Calculated properties

BiSnAg2Au [P3m1, trigonal]
functional: DFT-PBEsol
remark: without LO-TO splitting
highest zone-center phonon: 140 cm-1

PbGe2Si5 [Pmm2, orthorhombic]
functional: PET-OMAD-S (machine-learned potential)
remark: without LO-TO splitting
highest zone-center phonon: 453 cm-1

C4H12Br4FeP [F-43m, cubic], +2% biaxial strain in the (001) plane, other dimensions held
functional: HSE06+D3
remark: without LO-TO splitting
highest zone-center phonon: 3150 cm-1

Zn2HgBeS4 [R3m, rhombohedral]
functional: BEEF-vdW
remark: without LO-TO splitting
highest zone-center phonon: 582 cm-1

Sn2CoCu3Ag2 [Pm, monoclinic]
functional: PET-OMat-S (machine-learned potential)
remark: without LO-TO splitting
highest zone-center phonon: 200 cm-1

Zr5Fe4Si3 [C2, monoclinic]
functional: MACE-MPA-0 (machine-learned potential)
remark: without LO-TO splitting
highest zone-center phonon: 375 cm-1

AlIrTiSr [F-43m, cubic]
functional: PET-OMat-S (machine-learned potential)
remark: without LO-TO splitting
highest zone-center phonon: 267 cm-1

LaCuGe [P-6m2], +1.5% biaxial strain in the (0001) plane, other dimensions held
functional: vdW-DF3-opt1
remark: without LO-TO splitting
highest zone-center phonon: 205 cm-1